{"compound": "NbP2 (niobium diphosphide)", "space_group": "C2/m", "system": "(010) surface plane, film thickness 9.7 Å", "method": "DFT (LDA)", "remark": "doubtful", "vacuum work function [eV]": 4.7}
{"compound": "In4GaAs4Sb", "space_group": "I-4m2", "system": "(100) surface plane, film thickness 4.3 Å", "method": "hybrid DFT (HSE06)", "CBM depth below vacuum [eV]": 3.8}
{"compound": "CdSbTe2Cl", "space_group": "C2/m", "method": "HISS", "theoretical E_g [eV]": 1.7}
{"compound": "YFeSi", "space_group": "P4/nmm", "system": "La substituting for Y, 1 in 8", "method": "DFT (r2SCAN)", "unit-cell parameter a [Å]": 4.048, "lattice parameter c [Å]": 6.528, "average distance from the dopant site to its 10 nearest neighbors [Å]": 3.080, "relative variation of the volume per atom [%]": 1.619}
{"compound": "Cs2K2NiO4 (cesium potassium nickel oxide)", "space_group": "Cm", "method": "hybrid DFT (HSE06)", "theoretical E_g [eV]": 1.5}
{"compound": "MnGeCl4", "space_group": "C2/m", "system": "neutral Cl-on-Ge antisite, 36-atom cell", "method": "r2SCAN+rVV10", "average outward displacement of the defect's nearest neighbors [Å]": 0.372, "largest displacement of a host atom [Å]": 0.555}
{"compound": "SrCa5Zn4 intermetallic", "space_group": "P4/mmm", "method": "PET-OMat-S (machine-learned potential)", "volume [Å³ per atom]": 29}
{"compound": "HgZn2S2Se", "space_group": "R3m", "system": "(11-20) surface, 5.9 Å film", "method": "DFT (r2SCAN)", "theoretical E_g [eV]": 2.1}
{"compound": "RbNiC2N2Cl", "space_group": "I4/mmm", "method": "r2SCAN+rVV10", "maximum site-projected spin moment [Bohr magnetons]": 1.628}
{"compound": "Nb3ReSe8 (niobium rhenium selenide)", "space_group": "Cm", "method": "DFT (LDA)", "density of states within about 0.4 eV of the Fermi energy [states/eV per atom]": 0.447}
{"compound": "Hf3Rh2PdGaAl2", "space_group": "Amm2", "system": "(010) surface, 6.2 Å film", "method": "TASK", "vacuum work function [eV]": 3.8}
{"compound": "Sr3HfNb2O9 (strontium hafnium niobium oxide)", "space_group": "P4/mmm", "system": "Va_Sr[0] defect (site 1 of 2), periodic cell with 30 atoms", "method": "hybrid DFT (HSE06)", "density of states within about 0.4 eV of the Fermi energy [states/eV per atom]": 0.162}